| compound | symmetry | system | functional | lowest optical phonon frequency at Γ (imaginary shown as negative) [cm⁻¹] |
|---|---|---|---|---|
| Ti2Ru3Al | P4/mmm, #123 | - | DFT (r2SCAN) | 116.0 |
| MgScGe2 | P4/mmm, #123 | - | DFT (r2SCAN) | 116.0 |
| Au5Ag | P-62m, #189 | - | DFT-PBEsol | 47.98 |
| Mo8CrW | P-1, #2 | - | DFT (r2SCAN) | 137.9 |
| CdInSbS | R3m, #160 | - | vdW-DF2 | 32.87 |
| Ca2Au2AsBi | P3m1, #156 | - | optB88-vdW | 49.39 |
| Y5InN6 | P2/m | +2.4% biaxial strain in the (010) plane, other dimensions held | DFT (r2SCAN) | 59.40 |
| ZrSiNbN3 | P3m1 | - | DFT-PBEsol | 155.3 |
| TiRu5 | Cmmm | - | hybrid DFT (HSE06) | 92.78 |
| MnPd2In | Fm-3m | at 2.5 GPa | DFT-PBEsol | 126.1 |
| SrLaAg2Si2 | P-3m1, #164 | - | DFT (r2SCAN) | 79.23 |
| La2GaAl | R3m | - | rVV10 | 91.51 |
| Sc3RuAg2 | P4/mmm, #123 | +2% uniaxial strain along [001], other dimensions held | DFT-PBEsol | 74.98 |
| SbBP2 | P3m1, #156 | - | hybrid DFT (HSE06) | -30.10 |
| Ca4Pd | Pm-3m, #221 | - | PET-OMat-S (machine-learned potential) | 57.99 |
| Sr3Au2Mg2P4 | P-3m1, #164 | - | DFT (r2SCAN) | 46.52 |